GGA-PBEsol run on ordered TiMnCoGa0.5Al0.5 (No. 115), neutral Al antisite on the Co site, vs. pure elements, 32 atoms/cell finished: E_f = 0.92 eV
HSE run on Sn3GeO8 (Cm), neutral O vacancy (site 5 of 8), 36-atom cell, from the pure elements finished: E_f = 3.87 eV